Compound; Space group; Case; Functional; Remark; Result
Ti4MoN4; I4/m, tetragonal; -; PBEsol; -; average DOS within approximately ±0.2 eV of the Fermi level 0.318 states/eV per atom
ThCo; -; (001) slab, approximately 8 Å thick; r2SCAN+rVV10; -; vacuum work function 3.42 eV
SnGe2SeTe2; Cm, monoclinic; (010) surface, film thickness 4.2 Å; LDA; -; valence band maximum below the vacuum level 4.80 eV
YNi2Al2; I4/mmm; (100) surface, 5.9 Å film; HSE12s+SOC; doubtful: it includes the strain energy of another functional's geometry; surface energy per unit area 1.55 J m⁻²
NaAg3ZrSe4; P-43m, cubic; -; PBEsol; -; "average high-frequency dielectric constant 5.995; static refractive index n(0) averaged over directions 2.449; optical birefringence (extraordinary minus ordinary) 0.000"
Bi2Sb2S2TeSe3; Cm, monoclinic; -; LDA; -; m_h* (harmonic average over directions) 0.859 m0
Ti3MoRh2; P4/mmm, tetragonal; (110) surface, film thickness 4.4 Å; HSE12s; doubtful; average DOS within approximately ±0.2 eV of the Fermi level 0.798 states/eV per atom
MgAu4CuAl2; R-3m; (10-10) surface, 5.1 Å film; HSE06; doubtful: the cells may differ in a second way, such as a distortion that only some of them made, so their differences needn't come from the stated change; average DOS within approximately ±0.2 eV of the Fermi level 0.260 states/eV per atom
Y3Zn2Si4; C2/m; neutral Y interstitial, 27-atom cell; r2SCAN; -; average DOS within approximately ±0.4 eV of the Fermi level 0.333 states/eV per atom
Sr4PtAg; P4/mmm, tetragonal; neutral Pt_i center, periodic cell with 24 atoms; r2SCAN; -; average DOS within approximately ±0.4 eV of the Fermi level 0.572 states/eV per atom
Co; P6/mmm; (11-20) surface, 9.7 Å film; r2SCAN; -; "average DOS within approximately ±0.2 eV of the Fermi level 0.815 states/eV per atom; spin polarization near E_F -68.81 %; highest spin moment of any atom 1.949 Bohr magnetons"
In7P4Sb3; P1, triclinic; -; r2SCAN; -; theoretical gap between the highest occupied and lowest unoccupied levels 0.116 eV
Nb2WCo9; P4/mmm, tetragonal; Mo_Nb center, on 1 of 8 sublattice sites; SG4; doubtful: it includes the strain energy of another functional's geometry; substitution energy E_sub 0.62 eV
In6GaSb7; P1, triclinic; neutral V_In center (site 2 of 6), 28-site supercell, all Δμ = 0 relative to the elemental phases; r2SCAN; -; defect formation enthalpy ΔH_f 2.75 eV
V4MnAl; P4/mmm, tetragonal; (110) surface, film thickness 8.4 Å; HSEsol; -; vacuum work function 4.83 eV
Rh12CoNi3; P4/mmm, tetragonal; Ir_Rh center (site 1 of 5), 8.33% Ir doping; optB86b-vdW+SOC; doubtful; total spin magnetic moment of the cell 7.901 Bohr magnetons
KTl2Br3; Immm, orthorhombic; (010) surface, film thickness 16.4 Å; mBEEF; -; valence band maximum below the vacuum level 5.94 eV
AuInSb; F-43m, cubic; (110) surface, film thickness 7.1 Å; LDA; doubtful; vacuum work function 4.72 eV
CdAs2; P41212, tetragonal; (001) surface, film thickness 15.4 Å; r2SCAN+D3(BJ); -; surface energy per unit area 0.48 J m⁻²
Hf3Ti2Se10; C2/m, monoclinic; -; rVV10; -; lowest optical phonon frequency at Γ (imaginary shown as negative) -77.88 cm-1
Ti2Pd3; C2/m, monoclinic; Cd_Ti center, on 1 of 12 sublattice sites; HSE06; doubtful: it includes the strain energy of another functional's geometry; substitution energy E_sub 0.32 eV
Fe2TlSe2; I4/mmm, tetragonal; (100) surface, film thickness 7.2 Å; HSE12s; -; theoretical band gap 0.00 eV
scheelite-type ScVO4; -; Pd_V center, on 1 of 4 sublattice sites; r2SCAN; -; "total spin magnetic moment of the cell 1 Bohr magnetons; highest spin moment of any atom 0.281 Bohr magnetons"
PdFeTe2; P-3m1, trigonal; -; PET-OMat-S (machine-learned potential); -; "Voigt–Reuss–Hill shear modulus 32.13 GPa; E_VRH 88.00 GPa; c11 158.7 GPa; c12 88.94 GPa; c13 86.15 GPa; c33 170.5 GPa"